Q: What does DFT (LDA) give for the point defect Sb_Si (site 4 of 4) in tetragonal Zr3Si5C8 [P-4] (1 in every 10 substituted)?
A: The unit-cell parameter a is 4.694 Å, the lattice parameter c is 8.967 Å and the change in average atomic volume is 2.324 %.